Relaxed structures from a DFT study of In at the (11-21)[1-100] symmetric tilt grain boundary in hcp Ru

They can include metastable forms and reference structures, such as a clean host or a free molecule. Learned potentials proposed many of the starting structures, and made any amorphous part.

A slab (InRu160, net moment 0.8 μB), relaxed in r2SCAN with the first 28 atoms held:
161
Lattice="9.3673 0 0 -4.6836 8.9433 0 0 0 37.85" pbc="T T F"
Ru 1.324 0.808 16.659
Ru 6.008 0.808 16.659
Ru -1.018 5.279 16.659
Ru 3.666 5.279 16.659
Ru -0.171 2.824 17.26
Ru 4.512 2.824 17.26
Ru -2.513 7.295 17.26
Ru 2.17 7.295 17.26
Ru 3.639 0.375 17.881
Ru 8.323 0.375 17.881
Ru 1.298 4.847 17.881
Ru 5.981 4.847 17.881
Ru 2.342 2.521 18.608
Ru 7.025 2.521 18.608
Ru 0 6.993 18.608
Ru 4.683 6.993 18.608
Ru 1.017 0.392 19.326
Ru 5.701 0.392 19.326
Ru -1.324 4.863 19.326
Ru 3.359 4.863 19.326
Ru 0.151 2.844 19.934
Ru 4.834 2.844 19.934
Ru -2.191 7.316 19.934
Ru 2.492 7.316 19.934
Ru 3.34 0.829 20.549
Ru 8.024 0.829 20.549
Ru 0.998 5.301 20.549
Ru 5.682 5.301 20.549
In -0.199 2.016 5.49
Ru 6.026 4.035 6.476
Ru 1.4 4.086 6.456
Ru -0.955 8.526 6.493
Ru 3.689 8.474 6.463
Ru 2.166 1.626 7.03
Ru 6.807 1.618 7.029
Ru -0.178 6.105 7.057
Ru 4.484 6.114 7.062
Ru -0.976 3.708 7.628
Ru 3.713 3.669 7.6
Ru -3.289 8.136 7.629
Ru 1.383 8.139 7.609
Ru 4.51 1.212 8.243
Ru -2.532 5.691 8.217
Ru -0.187 1.188 8.25
Ru 2.184 5.713 8.257
Ru 1.349 3.265 8.9
Ru 6.045 3.256 8.908
Ru -0.999 7.733 8.923
Ru 3.699 7.722 8.936
Ru 2.136 0.82 9.539
Ru 6.83 0.82 9.543
Ru 4.489 5.281 9.55
Ru -0.2 5.294 9.556
Ru -0.97 2.844 10.193
Ru 3.702 2.836 10.197
Ru -3.316 7.312 10.195
Ru 1.364 7.314 10.203
Ru -0.198 0.411 10.841
Ru 4.484 0.406 10.842
Ru -2.536 4.879 10.839
Ru 2.143 4.876 10.836
Ru 1.364 2.437 11.493
Ru 6.048 2.434 11.492
Ru -0.978 6.907 11.503
Ru 3.704 6.906 11.503
Ru -0.193 4.468 12.132
Ru 4.489 4.465 12.129
Ru -2.535 8.941 12.132
Ru 2.147 8.939 12.133
Ru -0.983 2.03 12.769
Ru 3.705 2.03 12.767
Ru -3.324 6.502 12.767
Ru 1.362 6.502 12.768
Ru 2.147 4.062 13.412
Ru 6.829 4.062 13.41
Ru -0.195 8.535 13.416
Ru 4.49 8.535 13.412
Ru 1.363 1.621 14.064
Ru 6.047 1.621 14.065
Ru -0.979 6.09 14.066
Ru 3.707 6.091 14.063
Ru 4.485 3.65 14.715
Ru -0.199 3.65 14.715
Ru -2.542 8.123 14.714
Ru 2.143 8.122 14.715
Ru 3.701 1.198 15.355
Ru 8.385 1.198 15.353
Ru 1.359 5.67 15.353
Ru 6.043 5.67 15.354
Ru 2.178 3.227 15.995
Ru 6.862 3.226 15.996
Ru -0.164 7.698 15.995
Ru 4.52 7.697 15.997
Ru 2.49 3.248 21.213
Ru 7.174 3.248 21.212
Ru 0.148 7.72 21.213
Ru 4.832 7.719 21.213
Ru 0.961 1.222 21.85
Ru -1.38 5.693 21.85
Ru 3.304 5.693 21.85
Ru 5.645 1.222 21.85
Ru 0.177 3.672 22.487
Ru 4.861 3.672 22.487
Ru -2.165 8.143 22.487
Ru 2.519 8.143 22.487
Ru 3.298 1.64 23.141
Ru 7.982 1.64 23.141
Ru 0.957 6.112 23.141
Ru 5.64 6.111 23.141
Ru 2.517 4.081 23.789
Ru 7.201 4.081 23.789
Ru 0.175 8.552 23.789
Ru 4.859 8.552 23.789
Ru 0.957 2.053 24.435
Ru 5.641 2.053 24.435
Ru -1.385 6.524 24.435
Ru 3.299 6.524 24.435
Ru 2.515 0.02 25.076
Ru 7.198 0.02 25.076
Ru 0.173 4.492 25.076
Ru 4.857 4.492 25.076
Ru 3.3 2.456 25.716
Ru 7.984 2.456 25.716
Ru 0.958 6.927 25.716
Ru 5.642 6.927 25.716
Ru 0.177 0.423 26.352
Ru 4.86 0.423 26.352
Ru -2.165 4.895 26.352
Ru 2.518 4.895 26.352
Ru 0.956 2.869 27.009
Ru 5.64 2.869 27.009
Ru -1.386 7.34 27.009
Ru 3.298 7.34 27.009
Ru 2.52 0.831 27.65
Ru 7.203 0.831 27.65
Ru 0.178 5.302 27.65
Ru 4.861 5.302 27.65
Ru -1.39 3.28 28.303
Ru 3.294 3.28 28.303
Ru -3.732 7.751 28.303
Ru 0.952 7.751 28.303
Ru 0.163 1.25 28.927
Ru 4.846 1.25 28.927
Ru -2.179 5.722 28.927
Ru 2.504 5.722 28.927
Ru 0.976 3.681 29.625
Ru 5.66 3.681 29.625
Ru -1.366 8.153 29.625
Ru 3.318 8.153 29.625
Ru 2.541 1.669 30.234
Ru 7.225 1.669 30.234
Ru 0.2 6.141 30.234
Ru 4.883 6.141 30.234
Ru -1.375 4.093 30.792
Ru 3.309 4.093 30.792
Ru -3.717 8.565 30.792
Ru 0.967 8.565 30.792
Ru 0.183 2.039 31.358
Ru 4.867 2.039 31.358
Ru -2.159 6.51 31.358
Ru 2.525 6.51 31.358

A slab (InRu159, net moment 1.2 μB), relaxed in r2SCAN with the first 28 atoms held:
160
Lattice="9.3673 0 0 -4.6836 8.9433 0 0 0 37.85" pbc="T T F"
Ru 1.324 0.808 16.659
Ru 6.008 0.808 16.659
Ru -1.018 5.279 16.659
Ru 3.666 5.279 16.659
Ru -0.171 2.824 17.26
Ru 4.512 2.824 17.26
Ru -2.513 7.295 17.26
Ru 2.17 7.295 17.26
Ru 3.639 0.375 17.881
Ru 8.323 0.375 17.881
Ru 1.298 4.847 17.881
Ru 5.981 4.847 17.881
Ru 2.342 2.521 18.608
Ru 7.025 2.521 18.608
Ru 0 6.993 18.608
Ru 4.683 6.993 18.608
Ru 1.017 0.392 19.326
Ru 5.701 0.392 19.326
Ru -1.324 4.863 19.326
Ru 3.359 4.863 19.326
Ru 0.151 2.844 19.934
Ru 4.834 2.844 19.934
Ru -2.191 7.316 19.934
Ru 2.492 7.316 19.934
Ru 3.34 0.829 20.549
Ru 8.024 0.829 20.549
Ru 0.998 5.301 20.549
Ru 5.682 5.301 20.549
Ru 1.371 4.048 6.491
Ru 6.055 4.048 6.491
Ru -0.971 8.52 6.491
Ru 3.713 8.52 6.491
Ru 2.156 1.631 7.057
Ru 6.84 1.631 7.057
Ru -0.186 6.103 7.057
Ru 4.498 6.103 7.057
Ru -0.954 3.68 7.615
Ru 3.73 3.68 7.615
Ru -3.296 8.151 7.615
Ru 1.388 8.151 7.615
Ru -0.177 1.22 8.223
Ru 4.507 1.22 8.223
Ru -2.519 5.691 8.223
Ru 2.165 5.691 8.223
Ru 1.351 3.26 8.921
Ru 6.035 3.26 8.921
Ru -0.991 7.731 8.921
Ru 3.693 7.732 8.921
Ru 2.139 0.818 9.547
Ru 6.823 0.818 9.547
Ru -0.202 5.289 9.547
Ru 4.481 5.289 9.547
Ru -0.976 2.84 10.2
Ru 3.707 2.84 10.2
Ru -3.318 7.312 10.2
Ru 1.366 7.311 10.2
Ru -0.197 0.406 10.841
Ru 4.487 0.406 10.841
Ru -2.539 4.878 10.841
Ru 2.145 4.878 10.841
Ru 1.364 2.434 11.499
Ru 6.047 2.434 11.499
Ru -0.978 6.906 11.499
Ru 3.705 6.906 11.499
Ru -0.194 4.467 12.131
Ru 4.49 4.467 12.131
Ru -2.536 8.939 12.131
Ru 2.148 8.939 12.131
Ru -0.981 2.031 12.766
Ru 3.703 2.031 12.767
Ru -3.322 6.503 12.767
Ru 1.361 6.503 12.766
Ru 2.146 4.062 13.412
Ru 6.83 4.063 13.412
Ru -0.196 8.534 13.412
Ru 4.488 8.534 13.412
Ru 1.364 1.619 14.065
Ru 6.048 1.619 14.066
Ru -0.978 6.091 14.065
Ru 3.706 6.091 14.066
Ru -0.199 3.651 14.716
Ru 4.484 3.651 14.716
Ru -2.541 8.122 14.716
Ru 2.143 8.122 14.716
Ru 3.701 1.198 15.354
Ru 8.385 1.198 15.355
Ru 1.359 5.67 15.354
Ru 6.043 5.669 15.355
Ru 2.177 3.227 15.995
Ru 6.861 3.226 15.995
Ru -0.165 7.698 15.995
Ru 4.519 7.698 15.995
Ru 2.49 3.248 21.211
Ru 7.174 3.248 21.213
Ru 0.148 7.719 21.212
Ru 4.831 7.718 21.209
Ru 5.646 1.221 21.849
Ru 3.303 5.693 21.848
Ru 0.961 1.222 21.852
Ru -1.381 5.693 21.85
Ru 0.177 3.672 22.487
Ru 4.861 3.671 22.486
Ru -2.164 8.145 22.489
Ru 2.52 8.145 22.489
Ru 3.299 1.641 23.141
Ru 7.983 1.64 23.144
Ru 0.958 6.112 23.139
Ru 5.64 6.113 23.143
Ru 2.517 4.08 23.789
Ru 7.201 4.08 23.788
Ru 0.174 8.552 23.79
Ru 4.857 8.556 23.793
Ru 0.958 2.051 24.434
Ru 5.641 2.052 24.433
Ru -1.384 6.522 24.435
Ru 3.302 6.525 24.435
Ru 2.518 0.02 25.075
Ru 7.196 0.021 25.071
Ru 0.174 4.491 25.074
Ru 4.856 4.489 25.072
Ru 3.299 2.452 25.718
Ru 7.984 2.455 25.718
Ru 0.957 6.93 25.713
Ru 5.643 6.933 25.709
Ru 4.861 0.425 26.349
Ru 2.516 4.896 26.349
Ru 0.181 0.431 26.372
Ru -2.165 4.89 26.353
Ru 0.953 2.876 27.017
Ru 5.638 2.868 27.009
Ru -1.386 7.332 27.01
Ru 3.297 7.343 27.003
Ru 0.177 5.304 27.644
Ru 4.86 5.299 27.645
Ru 2.516 0.84 27.663
Ru 7.204 0.833 27.657
Ru -1.378 3.272 28.305
Ru 3.301 3.284 28.302
Ru -3.735 7.747 28.307
Ru 0.953 7.749 28.308
Ru 0.157 1.229 28.916
Ru -2.186 5.719 28.918
Ru 2.507 5.728 28.919
Ru 4.839 1.247 28.956
Ru 0.982 3.71 29.593
Ru 5.655 3.686 29.612
Ru -1.366 8.135 29.615
Ru 3.311 8.147 29.603
Ru 7.165 1.65 30.191
Ru 2.575 1.667 30.212
Ru 0.187 6.115 30.237
Ru 4.878 6.119 30.213
Ru -1.406 4.115 30.794
Ru 3.298 4.106 30.788
Ru -3.71 8.493 30.807
Ru 0.952 8.533 30.809
Ru 4.872 2.052 31.37
Ru -2.144 6.513 31.362
Ru 2.536 6.52 31.363
In 0.177 2.03 31.705

A slab (InRu159, net moment 0.9 μB), relaxed in r2SCAN with the first 28 atoms held:
160
Lattice="9.3673 0 0 -4.6836 8.9433 0 0 0 37.85" pbc="T T F"
Ru 1.324 0.808 16.659
Ru 6.008 0.808 16.659
Ru -1.018 5.279 16.659
Ru 3.666 5.279 16.659
Ru -0.171 2.824 17.26
Ru 4.512 2.824 17.26
Ru -2.513 7.295 17.26
Ru 2.17 7.295 17.26
Ru 3.639 0.375 17.881
Ru 8.323 0.375 17.881
Ru 1.298 4.847 17.881
Ru 5.981 4.847 17.881
Ru 2.342 2.521 18.608
Ru 7.025 2.521 18.608
Ru 0 6.993 18.608
Ru 4.683 6.993 18.608
Ru 1.017 0.392 19.326
Ru 5.701 0.392 19.326
Ru -1.324 4.863 19.326
Ru 3.359 4.863 19.326
Ru 0.151 2.844 19.934
Ru 4.834 2.844 19.934
Ru -2.191 7.316 19.934
Ru 2.492 7.316 19.934
Ru 3.34 0.829 20.549
Ru 8.024 0.829 20.549
Ru 0.998 5.301 20.549
Ru 5.682 5.301 20.549
In 6.744 1.656 6.521
Ru 1.381 4.052 6.485
Ru 6.02 4.236 6.472
Ru 3.655 8.375 6.493
Ru -0.971 8.51 6.492
Ru 2.152 1.627 7.037
Ru -0.189 6.115 7.066
Ru 4.482 6.104 7.068
Ru -0.946 3.71 7.643
Ru 3.733 3.689 7.632
Ru -3.296 8.148 7.613
Ru 1.439 8.107 7.568
Ru 4.475 1.198 8.24
Ru 2.166 5.678 8.24
Ru -0.174 1.193 8.26
Ru -2.507 5.697 8.268
Ru 1.342 3.254 8.915
Ru 6.048 3.263 8.871
Ru -0.993 7.719 8.935
Ru 3.708 7.723 8.959
Ru 2.14 0.819 9.515
Ru 6.838 0.815 9.552
Ru -0.194 5.288 9.557
Ru 4.495 5.28 9.566
Ru -0.977 2.831 10.188
Ru 3.707 2.842 10.199
Ru -3.317 7.311 10.204
Ru 1.363 7.315 10.2
Ru -0.196 0.416 10.844
Ru 4.485 0.408 10.833
Ru -2.535 4.872 10.845
Ru 2.144 4.873 10.84
Ru 1.367 2.436 11.495
Ru 6.042 2.438 11.488
Ru -0.98 6.903 11.503
Ru 3.707 6.907 11.506
Ru 2.148 0.001 12.136
Ru 6.829 0.004 12.11
Ru -0.194 4.463 12.128
Ru 4.491 4.463 12.133
Ru -0.979 2.033 12.769
Ru 3.705 2.028 12.765
Ru -3.323 6.505 12.771
Ru 1.361 6.505 12.767
Ru 2.147 4.061 13.414
Ru 6.828 4.061 13.411
Ru -0.197 8.535 13.413
Ru 4.49 8.536 13.415
Ru 1.363 1.621 14.067
Ru 6.047 1.619 14.061
Ru -0.976 6.089 14.064
Ru 3.705 6.092 14.067
Ru -0.199 3.65 14.716
Ru 4.486 3.651 14.714
Ru -2.541 8.122 14.715
Ru 2.142 8.124 14.713
Ru 3.702 1.199 15.354
Ru 8.385 1.198 15.352
Ru 1.359 5.671 15.354
Ru 6.042 5.67 15.355
Ru 2.178 3.226 15.996
Ru 6.861 3.225 15.995
Ru -0.165 7.698 15.993
Ru 4.519 7.699 15.995
Ru 2.49 3.248 21.213
Ru 7.174 3.248 21.212
Ru 0.148 7.72 21.213
Ru 4.832 7.719 21.213
Ru 0.961 1.221 21.85
Ru 5.645 1.222 21.85
Ru -1.38 5.693 21.85
Ru 3.304 5.693 21.85
Ru 0.177 3.672 22.487
Ru 4.861 3.672 22.487
Ru -2.165 8.143 22.487
Ru 2.519 8.143 22.487
Ru 3.298 1.64 23.141
Ru 7.982 1.64 23.141
Ru 0.957 6.111 23.141
Ru 5.64 6.111 23.141
Ru 2.517 4.081 23.789
Ru 7.201 4.081 23.789
Ru 0.176 8.553 23.789
Ru 4.859 8.552 23.789
Ru 0.957 2.053 24.435
Ru 5.641 2.053 24.435
Ru -1.384 6.524 24.435
Ru 3.299 6.524 24.435
Ru 2.515 0.02 25.076
Ru 7.198 0.02 25.076
Ru 0.173 4.492 25.076
Ru 4.857 4.492 25.076
Ru 3.3 2.455 25.716
Ru 7.984 2.455 25.716
Ru 0.958 6.927 25.716
Ru 5.642 6.927 25.716
Ru 0.177 0.423 26.352
Ru 4.86 0.423 26.352
Ru -2.165 4.895 26.352
Ru 2.518 4.895 26.352
Ru 0.956 2.869 27.009
Ru 5.64 2.869 27.009
Ru -1.386 7.34 27.009
Ru 3.298 7.34 27.009
Ru 2.519 0.83 27.65
Ru 7.203 0.831 27.65
Ru 0.178 5.302 27.65
Ru 4.861 5.302 27.65
Ru -1.39 3.28 28.303
Ru 3.294 3.28 28.303
Ru -3.732 7.751 28.303
Ru 0.952 7.751 28.303
Ru 0.162 1.25 28.927
Ru 4.846 1.25 28.927
Ru -2.179 5.722 28.927
Ru 2.504 5.722 28.927
Ru 0.976 3.681 29.625
Ru 5.66 3.681 29.625
Ru -1.366 8.153 29.625
Ru 3.318 8.153 29.626
Ru 2.541 1.669 30.234
Ru 7.225 1.669 30.234
Ru 0.2 6.141 30.234
Ru 4.883 6.141 30.234
Ru -1.375 4.093 30.792
Ru 3.308 4.093 30.792
Ru -3.717 8.565 30.792
Ru 0.967 8.564 30.792
Ru 0.183 2.039 31.358
Ru 4.867 2.039 31.358
Ru -2.159 6.51 31.358
Ru 2.525 6.51 31.358
